Simulation summary

rhombohedral scandium gallium nitride ScGaN$_2$ (No. 166) | DFT (PBEsol) | E − E(Fd-3m ordering): -6.141 meV per atom